Calculated properties

Calculations on substitutional defect P_W in an unsupported 2H-WS2 sheet one monolayer thick with HSE (remark: such sites, shapes and spins missed their lab check) yield a nearest-neighbor P–S distance in charge state +1 of 2.18 Å, a net Bader charge of P in the +1 charge state of 0.81 e, a total spin magnetization for charge state 0 of 1 μB, a nearest-neighbor P–S distance in charge state 0 of 2.19 Å, a net Bader charge of P in the 0 charge state of 0.79 e and a total spin magnetization for charge state -1 of 0.0 μB.